Simulation summary

r2SCAN+rVV10 gives a stack of two oppositely oriented PtS₂ monolayers in the AbC CbA arrangement (strain: -4% biaxial, stacking order: bottom → top, anions: uppercase) (remark: not checked against measurements) an energy measured from that of the AbC AcB stacking sequence of 74.10 meV per unit cell and a vdW gap d_vdW (atomic plane to atomic plane) of 3.743 Å.
LDA gives a stack of two oppositely oriented SnS₂ monolayers in the AbC CbA arrangement (strain: +2% biaxial, stacking order: bottom → top, anions: uppercase) (remark: not checked against measurements) an energy measured from that of the AbC AcB stacking sequence of 91.23 meV per unit cell and a vdW gap d_vdW (atomic plane to atomic plane) of 3.675 Å.
rev-vdW-DF2 predicts that an antiparallel bilayer of ZrSe2 midway between AbC AcB and AbC BaC stacking (at -4% biaxial strain, sites lettered from the bottom, anions in capitals) (remark: not checked against measurements; rough, as the gap is nearly or fully closed; sensitive to the choice of valence shells) has an energy measured from that of the AbC AcB stacking sequence of 12.15 meV per unit cell and a vdW gap d_vdW (atomic plane to atomic plane) of 3.125 Å.
rev-vdW-DF2 gives an antiparallel bilayer of HfS2 in AbC CbA stacking (at -2% biaxial strain, sites lettered from the bottom, anions in capitals) (remark: not checked against measurements; sensitive to the choice of valence shells) an energy measured from that of the AbC AcB stacking sequence of 58.61 meV per unit cell and a vdW gap d_vdW (atomic plane to atomic plane) of 3.466 Å.